CaCuSn (P-62m, #189)
functional: vdW-DF3-opt2
density of states within about 0.2 eV of the Fermi level: 0.444 states/eV per atom

Gd2Te3 (Pnma, #62)
functional: PET-OMat-S (machine-learned potential)
energy of formation: -1.43 eV/atom

IrPtSn4(101) (P4/mmm, #123), 14.8 Å film
functional: GGA-PBEsol
density of states within about 0.2 eV of the Fermi level: 0.301 states/eV per atom

Y3Au4Ga2(001) (C2/m, #12), 7.7 Å film
functional: r²SCAN
density of states within about 0.2 eV of the Fermi level: 0.686 states/eV per atom

YZrSe3 (P21/m), (010) surface, 3.8 Å film
functional: HISS
remark: doubtful: this k-mesh is coarse for a metal
electron affinity: 3.91 eV

MoSi2-type Ti2Pd (I4/mmm), Lu substituting for Ti, 1 in 18
functional: HSE06
density of states within about 0.4 eV of the Fermi level: 0.529 states/eV per atom

alpha-MoB2 (P6/mmm, #191), Br_B center, 1 in 16
functional: r²SCAN
mean distance from the doped site to its 3 nearest neighbours: 2.492 Å
change in volume per atom: 12.02 %

ZrTaSeTe3 (P3m1, #156), neutral Ta_Zr center, 24-atom cell
functional: r2SCAN+rVV10
density of states within about 0.4 eV of the Fermi level: 0.470 states/eV per atom